Computed values

At the DFT-r2SCAN level, Pb$_3$Sn$_2$Se$_2$Te$_3$ (R3m, No. 160) (remark: doubtful) shows a hole mass (harmonic mean over directions) of 0.114 m_e. According to DFT (LDA), ordered Ba$_{0.5}$Sr$_{0.5}$SO$_3$ (R-3, No. 148) has a hole mass (harmonic mean over directions) of 4.913 m_e. At the rVV10 level, C$_2$HgN$_2$Te$_2$ (P2$_1$/c, No. 14) shows a hole mass (harmonic mean over directions) of 1.382 m_e, a shear modulus (Hill average) of 6.01 GPa, a Young's modulus (Hill average) of 15.96 GPa and a Poisson's ratio (Hill average) of 0.327. According to LDA (VWN), AgIrS$_2$ (P-3m1, No. 164) (remark: doubtful: the gap is so narrow that the bands may be inverted) has a hole mass (harmonic mean over directions) of 0.351 m_e. According to DFT-r2SCAN, LiGaSe2 (P-4m2) (remark: doubtful) has a hole mass (harmonic mean over directions) of 0.525 m_e. According to optB88-vdW, KC2S2 (I4/mmm) has a hole mass (harmonic mean over directions) of 1.188 m_e, a shear modulus (Hill average) of 7.43 GPa, a Young's modulus (Hill average) of 18.86 GPa, a Poisson's ratio (Hill average) of 0.269 and a longitudinal speed of sound in a polycrystal of 3.616 km/s. At the DFT-PBEsol level, CsSiS$_3$ (P-1, No. 2) (remark: doubtful) shows a hole mass (harmonic mean over directions) of 1.469 m_e. At the LAK level, ScIn2N3 (P3m1) (remark: doubtful) shows a hole mass (harmonic mean over directions) of 0.771 m_e. At the TASK level, MgBe$_2$Zn$_2$Se$_5$ (R3m, No. 160) shows a hole mass (harmonic mean over directions) of 0.478 m_e. At the DFT-HSE06 level, LiC2N2Br (C2/m) (remark: doubtful) shows a hole mass (harmonic mean over directions) of 2.402 m_e. According to optB88-vdW, SnSi$_5$ (C2/m, No. 12) has a hole mass (harmonic mean over directions) of 0.192 m_e. According to DFT (LDA), HfZr$_2$O$_6$ (P-31m, No. 162) has a hole mass (harmonic mean over directions) of 1.048 m_e.